Calculated properties

When the reaction SiHCl3* → SiHCl2* + Cl* on Si-terminated MnP-type RhSi(011) (axes b < a < c) precovered with 7.6 Cl per nm² (1.58 nm² cell) is calculated with RPBE//rev-vdW-DF2 (remark: the layer rearranges into a higher form than its reference, and a lower one may exist; the reactant is unbound in this method, so this means little), the activation barrier from the adsorbed reactant is 3.40 eV.
We ran transition-state theory on HSE06-D3(BJ)//r2SCAN+rVV10 on the reaction O-SiHMe2* + H2O → O-SiMe2(OH)* + H2 (co-reactant's ligand exchange; following O-H* + SiH2Me2 → O-SiHMe2* + H2; the grafted Si is bonded to one O of the surface) on SiO2(101) (α-cristobalite, 4.9 single silanols/nm²) (1.63 nm² cell) (remark: r2SCAN+rVV10 missed its lab check on barriers) and found that its log10 of the rate constant of crossing the barrier in s⁻¹ (from the adsorbed state, 300 °C) is -2.3 and its log10 of the rate constant of crossing the barrier in s⁻¹ (from the adsorbed state, 400 °C) is -0.6.
We ran DD-RSH-CAM on Fe on Al's site in Al7BN8 in Cm (an ordered alloy, on the 4b site with 4 N neighbours at a mean 1.90 Å) (remark: less sure for a partly filled d or f shell; a charge may not be stable; this method missed its lab check) and found that its transition level above valence band (+3/+2) is 0.29 eV and its transition level below conduction band (+3/+2) is 5.60 eV.
When a Si dangling bond (backed by two Si and one Ge, a centre of the Pb family) with added CH3 near the interface of SiO2 on Si0.75Ge0.25(001) strained to the silicon lattice (0.9 Å into the Si0.75Ge0.25 from interface 1) is calculated with HISS (remark: one site in one model; shallow levels aren't counted; a lower structure may be missing; its depth differs with its charge), the stable charge across the gap of Si0.75Ge0.25 is 0.00 e.
We ran PBEsol ΔSCF on r2SCAN+rVV10 geometries on an F atom (bonded to 3 W of the surface) of reacted MoF6 (split into F5Mo (on O and W) and F (on W)) on W(110) with one threefold-site O atom per two top-layer W atoms (2×1 periodicity) (coverage 0.88 per nm²) (remark: not checked against measurements; other products may be lower) and found that its core-level F 1s binding-energy shift (relative to F bonded to Mo in gaseous MoF6, after adding the adsorbate-free surface's work function) is -3.12 eV.
When amorphous InGaO_x (In/Ga = 1/1) (defect-free) is calculated with HSE06 ΔSCF on r2SCAN geometries (remark: such values missed their lab check; a learned potential made the glass), the change in the mean binding-energy difference O 1s less Ga 2p (relative to crystalline β-Ga2O3, mean over 8 quenched samples) is -0.30 eV, the change in the mean binding-energy difference O 1s less Ga 2p (relative to crystalline β-Ga2O3, lowest of 8 quenched samples) is -0.45 eV, the change in the mean binding-energy difference O 1s less Ga 2p (relative to crystalline β-Ga2O3, highest of 8 quenched samples) is -0.16 eV, the scatter (1σ) of the change in the mean binding-energy difference O 1s less Ga 2p (over 8 quenched samples) is 0.09 eV, the change in the mean binding-energy difference O 1s less In 3d (relative to crystalline In2O3, mean over 8 quenched samples) is 0.08 eV and the change in the mean binding-energy difference O 1s less In 3d (relative to crystalline In2O3, lowest of 8 quenched samples) is 0.00 eV.
When a C dangling bond (backed by three Si) near the interface of Al2O3 on 4H-SiC(0001) (0.9 Å into the 4H-SiC from interface 2, the C face, (000-1), of 4H-SiC against Al2O3, total charge 0, reaction: C-H → bare C + H on a nearby anion) is calculated with HISS + transition-state theory with a kT/h prefactor (remark: one path at one site in one model; a higher saddle may be missing; the same calculation in HSE06 missed its lab check), the log10 of the zero-point-corrected forward rate per second (at 125 °C) is -39.8, the log10 of the zero-point-corrected forward rate per second (at 400 °C) is -18.0, the log10 of the zero-point-corrected reverse rate per second (at 125 °C) is 1.9 and the log10 of the zero-point-corrected reverse rate per second (at 400 °C) is 6.6.
When an O atom (in C5H7O2; bonded to C, and to Zr of the surface; accepting an H bond from O) of reacted acetylacetone (enol) (split into C5H7O2 (on Zr) and H (on O)) on bare monoclinic ZrO2(001) (coverage 0.93 per nm²) is calculated with PBEsol ΔSCF on r2SCAN+rVV10 geometries (remark: not checked against measurements; the surface is metastable, as it has a lower form; other products may be lower), the core-level O 1s binding-energy shift (relative to O bonded to C in gaseous Hacac) is 0.49 eV.
We ran r²SCAN on an ordered alloy with Sc on 1 of 16 Ru sites in Ru in P63/mmc (neutral Ru15Sc cell of symmetry P-6m2, in tension along [0001], other stresses relaxed) (remark: run without spin, though a magnetic state lies lower at the highest stress) and found that its strain energy (at 15% tensile strain) is 281.7 meV/atom and its strain energy (at 17.5% tensile strain) is 343.9 meV/atom.
When an O atom (neighbours Ga at 1.91 Å (which has 4 O), Ga at 1.97 Å (5 O), In at 2.23 Å (5 O), In at 2.26 Å (5 O); 2.9 Å from the defect) at an O vacancy (charge +2; the missing O was bonded to 2 In and 1 Ga; nearest metals Ga at 1.8 Å, In at 2.5 Å, In at 2.6 Å, In at 2.9 Å and In at 3.4 Å) in amorphous InGaO_x (In/Ga = 2/1) (1 eV broadening, energy scale calibrated to ZnO's measured peak) is calculated with LAK with a full core hole on r2SCAN geometries (remark: such values missed their lab check; a learned potential made the glass; includes a lasting rearrangement of the glass), the onset of the O K-edge absorption (where the cross-section reaches 0.25 Mb) is 532.18 eV, the centroid of the O K-edge absorption (over 528 to 548 eV) is 538.88 eV, the peak energy of the O K-edge absorption (1st of 4 peaks) is 534.5 eV, the peak energy of the O K-edge absorption (2nd of 4 peaks) is 538.8 eV, the peak energy of the O K-edge absorption (3rd of 4 peaks) is 541.1 eV and the peak energy of the O K-edge absorption (4th of 4 peaks) is 543.8 eV.
We ran binary-encounter-Bethe (BEB) theory on G0W0 levels//ωB97X-D3(BJ) on gaseous SbMe (name: methylantimony) (remark: not checked against measurements) and found that its total electron-impact ionization cross section at 10 eV is 0.629 Å², its total electron-impact ionization cross section at 12 eV is 1.58 Å², its total electron-impact ionization cross section at 15 eV is 2.85 Å², its total electron-impact ionization cross section at 20 eV is 4.97 Å², its total electron-impact ionization cross section at 30 eV is 7.38 Å² and its total electron-impact ionization cross section at 50 eV is 8.65 Å².
When a surface Ir atom (bonded to H and 9 Ir; level with the adsorbate-free surface's top heavy atom; one of 2 alike) beside reacted dicobalt hexacarbonyl tert-butylacetylene (split into C10H9Co2O4 (on Ir), 2 × CO (on Ir) and H (on Ir)) on pristine Ir(111) (coverage 0.63 per nm²) is calculated with PBEsol ΔSCF on r2SCAN+rVV10 geometries (remark: its lab check passed, but had no case like this; other products may be lower), the core-level Ir 4f7/2 binding energy (from the Fermi level, calibrated to one measured line) is 60.35 eV and the core-level Ir 4f7/2 binding-energy shift (relative to the substrate's own line) is -0.45 eV.
We ran LC-ωPBE-D3(BJ)/SMD//B3LYP-D4 on the aqueous cleavage of the Ga-N bond of [Ga(OH)3-NH2]⁻ (a cluster model of GaN in an alkali) by F⁻ (3 further explicit waters, etchant at 1 mol/L, a path on which the metal first binds the new group) (remark: this method missed its lab check; the change with temperature is unreliable; continuum solvation is poor at so high a charge; the metal has fewer neighbors than in many solids, so may react far more easily than its film; the metal may hold too few waters; ωB97M-V's barriers on metals are below measured ones) and found that its log10 of the Eyring rate per bond in s⁻¹ (80 °C, 1 mol/L of etchant) is 3.0.
We ran PBEsol ΔSCF on r2SCAN+rVV10 geometries on a surface Al atom (bonded to 3 N, and to Cl of the adsorbate; 1.8 Å below the adsorbate-free surface's top heavy atom; one of 2 alike) beside intact adsorbed SiH2Cl2 on AlN(0001) slab with three F adatoms per four first-layer Al atoms (coverage 1.00 per nm²) (remark: its lab check passed, but had no case like this; the slab has an unscreened polarization field; the slab's own field lowers the top's lines by roughly 0.55 eV against the substrate's; its calibration, in a metal, may not carry over; at best metastable, as a reacted form is lower; a bond of the surface opens) and found that its core-level Al 2p3/2 binding energy (from the vacuum level of the adsorbate-free surface, calibrated to one measured line) is 80.24 eV.
When an O atom (bonded to 2 Ga and 1 Zn; to 2 Ga and 2 Zn without the defect; 2.72 Å from the defect) at an O vacancy (charge +2; the missing O was bonded to 2 Ga and 2 Zn; nearest metals Zn at 2.1 Å, Ga at 2.5 Å, Zn at 2.5 Å, Ga at 3.3 Å and Ga at 3.3 Å) in amorphous In-Ga-Zn-O (In:Ga:Zn = 1:3:6) is calculated with LAK on r2SCAN geometries (remark: such values missed their lab check; a learned potential made the glass; includes a lasting rearrangement of the glass), the quadrupole coupling C_Q of ¹⁷O is -3.88 MHz.
When the reaction Cr(CO)6 → Cr(CO)5* + CO (neutral ligand's displacement) on β-Si3N4(0001) with 6.0 NH2 and 6.0 NH per nm² (1.50 nm² cell) is calculated with transition-state theory on RPBE//r2SCAN+rVV10 (remark: not checked against measurements), the log10 of the rate of crossing the barrier in s⁻¹ (from the gas at 1 Torr, per free site, 100 °C) is -26.3, the log10 of the rate of crossing the barrier in s⁻¹ (from the gas at 1 Torr, per free site, 200 °C) is -20.4, the log10 of the rate of crossing the barrier in s⁻¹ (from the gas at 1 Torr, per free site, 300 °C) is -16.5 and the log10 of the rate of crossing the barrier in s⁻¹ (from the gas at 1 Torr, per free site, 400 °C) is -13.8.
When Hf0.5Zr0.5O2 with the monoclinic P21/c structure, Al acceptors on 12.5% of the cation sublattice, O-site vacancies (3.12%) providing charge compensation (clamped to the polar phase's (001) plane at -2% biaxial strain, in its own lowest orientation, one quasi-random Hf14Zr14Al4O62 cell) is calculated with HSE06 on r2SCAN+rVV10 geometries (remark: not checked against measurements), the calculated band gap (counting any defect levels) is 5.39 eV.
We ran ωB97M-V//ωB97X-D3(BJ) on the gas-phase addition WO2Cl2 + HBr → WO(OH)BrCl2 (remark: not checked against measurements; part of the path wasn't followed, so the barrier may be higher) and found that its activation enthalpy at 298 K (from separated reactants, singlet path) is 36.4 kJ/mol.
We ran ωB97M-V//ωB97X-D3(BJ) on the abstraction reaction Pt(CH3)2(CO)2 + CH3 → Pt(CH2)(CH3)(CO)2 + CH4 in the gas phase and found that its Eckart tunneling factor at the highest transition state (100 °C) is 11, its Eckart tunneling factor at the highest transition state (200 °C) is 3.9, its Eckart tunneling factor at the highest transition state (300 °C) is 2.5 and its Eckart tunneling factor at the highest transition state (400 °C) is 1.9.
When the reaction CH3CH2OH* → CH3CH2O* + H* on Mo(110) precovered with 8.9 Cl per nm² (1.12 nm² cell) is calculated with rev-vdW-DF2, the O-H distance in the transition state (breaking bond) is 1.21 Å, the magnitude of the transition state's imaginary frequency (rigid slab) is 1127 cm-1, the net Bader charge on the adsorbate in the transition state is -0.34 e and the zero-point correction to the forward barrier is -0.15 eV.
When the aqueous-phase reaction between SiF3(NHBH2) and H2O forming BH2(NH2) and SiF3(OH) (undissociated molecules at 1 mol/L in pure water, no explicit solvent) is calculated with r2SCAN-D4/SMD//B3LYP-D4 (remark: checked against only a few measurements), the Gibbs energy of reaction at 25 °C is -59.1 kJ/mol.
When a free-standing (110) film of 10 cation layers cut from zinc blende (F-43m) GaN (indexed on a 4.5 × 4.5 × 4.5 Å cell, 2×2 cell, with 3 H2O taken up on each face per 57 Å² cell) is calculated with r2SCAN+rVV10 (remark: not checked against measurements; sensitive to the arrangement of H; the k-mesh can miss a band edge), the ionisation energy (mean of both faces) is 5.79 eV, the electron affinity (mean of both faces) is 3.66 eV and the calculated band gap (counting any surface states) is 2.13 eV.
When a Si atom (bonded to 4 O at 1.62 to 1.65 Å; 3.9 Å from the defect's centre; 2.3 Å into the amorphous SiO2 from the other interface) at interstitial H (charge +1; 5.4 Å into the amorphous SiO2 from the interface) in a stack of SiO2/Si(001) stack (structure 2) is calculated with HSE (remark: one small model of the interface), the intrinsic-atomic-orbital (IAO) charge of Si (ground state) is 1.84 e.
We ran GGA-PBEsol on the band of the Al-O stretch of OH bonded to two Al (mixed with the Al-O stretch of OH bonded to two Al and Ru; one mode per cell) at the reacting site after the step O-H* + Ru(EtCp)2 → O-Ru(EtCp)* + EtCpH on hydroxylated α-Al2O3(0001), with 15.3 bridging OH per nm² (1.4 nm² cell) (remark: not checked against measurements; the product may have lower forms; less sure, as it couples to atoms that were held) and found that its infrared intensity (per cell, field normal to the surface) is 1.5 km/mol.
When an Al-for-Ti substitution paired with interstitial H in anatase titanium dioxide in I4_1/amd, tetragonal (charge +1, spin 1/2, about Cs symmetry, nucleus: Al with 6 O at 1.84 to 1.98 Å, part of the defect, 1.92 Å from the atom with the most spin) is calculated with PBEsol on HSE06 geometries (remark: a lower, rearranged state exists), the quadrupole coupling eQVzz/h of ²⁷Al is -3.67 MHz and the net spin on the atom (in its Voronoi cell) is -0.006 electrons.
When an O interstitial near where Al2SiO5 meets the (0001) face of GaN (5.4 Å into the GaN from interface 2, the N face, (000-1), of GaN against Al2SiO5, bonded to 4 Ga at charge +2, bonded to 3 Ga at charge -2) is calculated with HISS (remark: one site in one model; the same calculation in HSE06 missed its lab check), the transition level above valence band of GaN (0/-2) is 3.35 eV.
We ran PBEsol ΔSCF on r2SCAN+rVV10 geometries on a Cl atom (in Cl3Zr; bonded to Zr; one of 3 alike) of the adsorbed product of the step O-H* + ZrCl4 → O-ZrCl3* + HCl on OH- and H-passivated Ge(100)-2×1 (one of each per dimer, OH lining one side of the row and H the other) (coverage 0.78 per nm²) (remark: not checked against measurements; the product may have lower forms) and found that its core-level Cl 2p3/2 binding-energy shift (relative to Cl bonded to Zr in gaseous ZrCl4) is -3.12 eV.
When the reaction W-O + H2S → W-SH + H-O of one molecule with one W-O bond in non-crystalline WO3 (at one 2.02 Å bond picked as typical, with the attacked W bonded to 5 O, and the leaving O to 2 W at an angle of 170° to the bond) is calculated with PBE0-D3(BJ) on r2SCAN+rVV10 geometries (remark: not checked against measurements; a learned potential made the glass; other bonds change too; its cells are open ones, with large voids; the search is unsure in glasses with a metal), the energy of the molecule beside the bond before it reacts (relative to the free gas and the empty glass) is -0.69 eV.
When a Si-for-Ge substitution paired with a missing Ge atom in rutile germania in P4_2/mnm, tetragonal (charge -3, spin 1/2, about C1 symmetry, nucleus: O with 1 Si at 1.80 Å and 1 Ge at 1.93 Å, with the most spin) is calculated with PBEsol on HSE06 geometries (remark: the sign means little, as η is near 1), the quadrupole coupling eQVzz/h of ¹⁷O is -7.34 MHz.
We ran DD-r2SCAN on an oxygen divacancy in m-hafnia (on the O site with 4 Hf neighbours at a mean 2.20 Å and the O site with 4 Hf neighbours at a mean 2.20 Å, net spin 0 μB at charge -2 and 1 μB at charge -3) (remark: the spin is unsure; a lower electronic state was found; such barriers missed their lab check, and real ones can be far lower) and found that its classical capture barrier from the configuration-coordinate curves (electron capture at charge -2) is 0.00 eV and its Marcus capture barrier (electron capture at charge -2) is 0.01 eV.
When gaseous Rh(allyl)(CO)3 (name: (allyl)tricarbonylrhodium) is calculated with G0W0@ωB97X-D3(BJ)//ωB97X-D3(BJ) (remark: not checked against measurements), the binding energy of occupied level 19 (counted from the highest, with levels of like energy grouped) is 34.8 eV.
We ran PBEsol + non-self-consistent spin-orbit coupling on rescaled r2SCAN geometries on a freestanding 4.71 nm thick membrane with (010) surface orientation, made of zirconium disilicide in Cmcm, orthorhombic (31 atomic layers, both faces Si-terminated and cut 2.14 Å above the next Zr layer, 300 K, current along [100]) (remark: not checked against measurements) and found that its ballistic conductance per width (Fermi level shifted by -0.2 eV) is 19.1 G₀/nm, its ballistic conductance per width (Fermi level shifted by -0.1 eV) is 18.9 G₀/nm, its ballistic conductance per width (Fermi level shifted by +0.1 eV) is 20.6 G₀/nm and its ballistic conductance per width (Fermi level shifted by +0.2 eV) is 23.8 G₀/nm.